First-principles data

With mBEEF, we obtain for RuRhAl4 in Cmmm (remark: doubtful: it includes the strain energy of another functional's geometry) an E_form of -0.8 eV atom⁻¹.